crystal  symmetry  case  functional  remark  result
monoclinic HfO2  P21/c  C on O's site next to Si on Hf's site, on the O site with 4 Hf neighbours at a mean 2.20 Å, net spin 0 μB at charge +2 and 1 μB at charge +1, in a metastable form at charge +2  r²SCAN  it has rearranged away from the named sites; one charge is never the lowest (negative U); such energies were too low in their lab check  vertical emission energy for radiative capture of an electron by the defect in charge state +2 1.82 eV; E_abs for electron photoemission to the conduction band from q = +1 (vertical) 4.16 eV
OH-terminated α-cristobalite SiO₂(101) with 4.9 single Si-OH groups per nm²  -  band of the Hf-N stretch of N bonded to two C and Hf (mixed with the skeletal bend at N bonded to two C and Hf; rock of CH3 bonded to N; 2 modes per cell) at the reacting site after the step Ge-O-H* + Hf(NMe2)4 → Ge-O-Hf(NMe2)3* + HNMe2 (earlier: GeCl4 binds at O-H and loses Cl as HCl, then H2O replaces the grafted group's Cl with OH, releasing HCl (three times)), lateral cell size 1.6 nm²  GGA-PBEsol  the product may have lower forms  mean internuclear distance r of the bonds taking part in the stretch 2.064 Å